Computed values

Within PBEsol+D3(BJ), InGaN2 in P3m1 (ε_[11-20] = -1.5%, uniaxial) is found to have a volume of 13.3 Å³ per atom.

ThOs2B2 in Fddd (under biaxial strain of +1.5% in the (010) plane) was studied in SevenNet-l3i5 (machine-learned potential), where its volume equals 15.6 Å³ per atom.

NiBrCl in Cc was studied in LDA, where its volume equals 20.6 Å³ per atom.

LaNi4Ga in P-6m2 was studied in PBEsol, where its volume equals 14.5 Å³ per atom.

Hf2Si2SO7 in Cm was studied in MACE-MPA-0 (machine-learned potential), where its volume equals 12.6 Å³ per atom.

Within PET-OMAD-S (machine-learned potential), ZrTi2N3 in P2/m (ε_[010] = -1.2%, uniaxial) is found to have a volume of 10.1 Å³ per atom.

PdCd3 in Pm-3m was studied in MACE-MPA-0 (machine-learned potential), where its volume equals 19.3 Å³ per atom.

Cu2CdZnO4 in Cm was studied in MACE-MPA-0 (machine-learned potential), where its volume equals 13.1 Å³ per atom.

VMn2Sn in Fm-3m was studied in SevenNet-0 (machine-learned potential), where its volume equals 13.7 Å³ per atom.

LaYO3 in P3m1 (at 10 GPa) was studied in LDA, where its volume equals 13.5 Å³ per atom.

SnSi7 in Amm2 was studied in PBEsol, where its volume equals 21.6 Å³ per atom.

Within GFN1-xTB (tight binding), Ga2AlP3 in P3m1 (under biaxial strain of -1.2% in the (0001) plane) is found to have a volume of 21.8 Å³ per atom.